| compound | space group | system | theory | remark | result | experimental value |
|---|---|---|---|---|---|---|
| sodium rhodium selenide (NaRhSe2) | R-3m, no. 166 | - | DFT (PBEsol) | - | softest optical mode frequency at q = 0 (negative if unstable) 113.0 cm⁻¹ | - |
| ScTaCoSi2 | C2/m | +1% biaxial strain in the (010) plane | MS-B86bl | - | electronic DOS in a window of about ±0.2 eV centered on the Fermi energy 0.645 states/eV per atom | - |
| Mg5Zn2Se3Te4 | R3m | - | r²SCAN-L | - | theoretical min. direct gap 1.810 eV | - |
| HgZnMg2SSe3 | Pm, no. 6 | - | DFT (r2SCAN) | - | theoretical band-gap energy 1.3 eV | - |
| Au8SF6 | R-3, no. 148 | - | hybrid DFT (HSE06) | - | theoretical band-gap energy 0.8 eV | - |
| open-framework silicon (Si24) | Cmcm, no. 63 | +3.38% [010]/[100] shear strain | PET-OMat-S (machine-learned potential) | - | strain energy Es 3.579 meV atom⁻¹; shear component of the stress tensor 1.550 GPa | - |
| V2In | Cmcm | - | DFT (LDA) | without LO-TO splitting | top zone-centre optical mode 312 cm⁻¹ | - |
| dicesium uranyl tetrachloride | C2/m, no. 12 | +2.25% equibiaxial strain in (001) | r²SCAN+D4 | - | softest optical mode frequency at q = 0 (negative if unstable) 39.35 cm⁻¹; mean clamped-ion dielectric constant 2.754; orientationally averaged refractive index in the long-wavelength limit 1.660 | unstrained Cs2UO2Cl4 (C2/m): refractive index 1.695 (at 589 nm, greatest principal value) |
| magnesium cadmium zinc selenide (MgCdZn4Se6) | P3m1, no. 156 | - | DFT (PBEsol) | - | softest optical mode frequency at q = 0 (negative if unstable) 25.92 cm⁻¹ | - |
| AsS3F | Pc, no. 7 | - | r²SCAN+D3(BJ) | - | me* 0.80 m_0 | - |
| UPO | P4/nmm | - | DFT (PBEsol) | - | incompressibility 167 GPa | - |
| Ir2B3 | P63/mmc | on the lattice of Co2B3 | DFT (PBEsol) | - | theoretical band-gap energy 0.0 eV | - |